{"compound": "B8NbV", "space_group": "C2/m", "system": "P = 6 GPa", "method": "PBEsol", "volume [Å3/atom]": 8.2}
{"compound": "Cd3Hg2Se6Zn", "space_group": "P1", "method": "HSE06", "highest Γ-point phonon frequency of the simulation cell [1/cm]": 195.7, "energy relative to the composition-weighted average of HgZn2Se3 and HgCd2Se3 in their Cc forms [meV atom⁻¹]": 3.912}
{"compound": "Cs2MgPbS2Se2", "space_group": "C2", "method": "SevenNet-l3i5 (machine-learned potential)", "highest Γ-point phonon frequency of the simulation cell [1/cm]": 297.4, "energy relative to the composition-weighted average of Cs2MgPbSe4 and Cs2MgPbS4 in their I-42m forms [meV atom⁻¹]": 3.020}
{"compound": "Ga2STe2", "space_group": "Imm2", "method": "r2SCAN", "θD from elastic constants [K]": 209.6}
{"compound": "beta-NNb2", "method": "PET-MAD-S 1.6 (machine-learned potential)", "remark": "without LO-TO splitting", "highest phonon wavenumber at q = 0 (without LO–TO splitting) [1/cm]": 534}
{"compound": "BaNiO4Sr2", "space_group": "C2/c", "method": "optB88-vdW", "net spin moment [Bohr magnetons per atom]": 0.25}
{"compound": "SrOsIrSe6", "space_group": "P312", "method": "PET-OMat-S (machine-learned potential)", "remark": "doubtful: it relaxed to a cell whose proportions differ from the given one's by over 8%", "compression modulus [GPa]": 30}
{"compound": "HgPb2Se2Te", "space_group": "P-3m1", "method": "LDA", "remark": "without LO-TO splitting", "highest phonon wavenumber at q = 0 (without LO–TO splitting) [1/cm]": 137}
{"compound": "LiRhTe2", "space_group": "P-3m1", "method": "PET-OMat-S (machine-learned potential)", "elastic stiffness constant C44 [GPa]": 26.03, "VRH Poisson's ratio": 0.275, "isotropic aggregate VP [km/s]": 3.562, "S-wave velocity of the polycrystalline material [km/s]": 1.985, "θD from elastic constants [K]": 234.8}
{"compound": "ZrPd2Ga", "space_group": "Fm-3m", "method": "HSE12", "remark": "without LO-TO splitting", "highest phonon wavenumber at q = 0 (without LO–TO splitting) [1/cm]": 184}
{"compound": "MgSn2S2Se", "space_group": "Immm", "method": "HSE06", "volume [Å3/atom]": 23.3}
{"compound": "LiTlI2", "space_group": "Cmcm", "method": "r2SCAN+rVV10+SOC", "volume [Å3/atom]": 35.6}
{"compound": "CdSnTe2", "space_group": "R-3m", "method": "PBEsol", "resistivity ρ at 300 K [μΩ-cm]": 73.6}
{"compound": "AlCuGaTi", "space_group": "Pmmm", "method": "PET-OMAD-S (machine-learned potential)", "formation enthalpy [eV/atom]": -0.41}
{"compound": "Al2GaN4Sc", "space_group": "P-42m", "system": "-1.5% axial strain in the [001] direction", "method": "r2SCAN", "average Poisson strain [%]": 0.583}
{"compound": "CdCu2SeSiTe3", "space_group": "Cm", "method": "r2SCAN+SOC", "calculated band-gap energy [eV]": 0.55}
{"compound": "SnZnZr6", "space_group": "P-6m2", "method": "PBEsol", "volumetric mass density [g/cm^3]": 7.309, "nearest-neighbor distance averaged over all atoms [Å]": 3.036, "a-axis lattice constant [Å]": 6.149, "c-axis lattice parameter [Å]": 5.075, "Zn-site bond length averaged over the 12 nearest neighbours [Å]": 3.077}
{"compound": "AgBrCl3Ga", "space_group": "P1", "system": "-1% axial strain in the [100] direction", "method": "HSE06", "calculated band-gap energy [eV]": 4.65}
{"compound": "Nb2Ta2V", "space_group": "C2/m", "method": "HSE06", "lowest zone-center optical phonon frequency (negative if imaginary) [1/cm]": 68.62}
{"compound": "GaHKP", "space_group": "P3m1", "method": "r2SCAN", "remark": "doubtful: two programs disagree under PBEsol", "reciprocal of the direction-averaged inverse hole effective mass [mₑ]": 0.329}
{"compound": "Ba4CoCuO6", "space_group": "C2/m", "method": "HSE06", "calculated band-gap energy [eV]": 2.76}
{"compound": "half-Heusler LiAlSn", "space_group": "F-43m", "method": "PBEsol", "isotropic aggregate VP [km/s]": 4.844, "S-wave velocity of the polycrystalline material [km/s]": 2.904, "θD from elastic constants [K]": 343.2}
{"compound": "Be4Se5Zn", "space_group": "R3m", "method": "PET-OMat-S (machine-learned potential)", "Hill shear modulus [GPa]": 45.33, "VRH Young's modulus [GPa]": 111.4, "elastic stiffness constant C11 [GPa]": 133.8, "elastic stiffness constant C12 [GPa]": 36.39, "elastic stiffness constant C13 [GPa]": 30.85, "elastic stiffness constant C33 [GPa]": 152.8}
{"compound": "8H-SiC", "space_group": "P63mc", "system": "-3% uniaxial strain along [1-100]", "method": "r2SCAN+D3(BJ)-ATM", "static dielectric constant κ": 9.8, "lab value": "unstrained SiC (α, P63mc): static permittivity 9.7 (298 K, DC)"}
{"compound": "Y3IrAg2", "space_group": "P-3m1", "method": "r2SCAN", "phonon-limited basal-plane resistivity at 300 K [μΩ-cm]": 19.94, "phonon-limited electrical resistivity ρc at 300 K [μΩ-cm]": 21.02, "λe-ph": 0.383, "electron mean free path λ (300 K) [nm]": 6.264}
{"compound": "Ag2AuMg3Pd6", "space_group": "C2/m", "method": "EAM (force field)", "remark": "doubtful: it relaxed to a cell whose proportions differ from the given one's by over 8%", "compression modulus [GPa]": 114}
{"compound": "I2KO6Rb", "space_group": "Pm", "method": "HSE06", "remark": "doubtful: it includes the strain energy of another functional's geometry", "energy relative to the composition-weighted average of RbIO3 and KIO3 in their Pmn21 forms [meV atom⁻¹]": 0.951}
{"compound": "CuScSrTe3", "space_group": "P2_1/m", "method": "PBEsol", "Hill shear modulus [GPa]": 21.86, "VRH Young's modulus [GPa]": 55.92, "VRH Poisson's ratio": 0.279, "isotropic aggregate VP [km/s]": 3.510, "S-wave velocity of the polycrystalline material [km/s]": 1.943, "θD from elastic constants [K]": 213.1}
{"compound": "AsCuIn2Se2", "space_group": "I-4m2", "system": "ε_biax = +3% in the (001) plane, all other strains zero", "method": "MS2", "calculated band-gap energy [eV]": 0.00}
{"compound": "AgBaCd2Ge", "space_group": "I4mm", "method": "HSE06", "calculated band-gap energy [eV]": 0.00}
{"compound": "AlB2GaP4", "space_group": "Pm", "system": "-2.4% equibiaxial strain in (100)", "method": "HSE06", "remark": "without LO-TO splitting", "highest phonon wavenumber at q = 0 (without LO–TO splitting) [1/cm]": 770}
{"compound": "C6Cs2N6OsZn", "space_group": "Fm-3m", "method": "r2SCAN", "reciprocal of the direction-averaged inverse hole effective mass [mₑ]": 1.614, "median optical excitation energy [eV]": 8.624}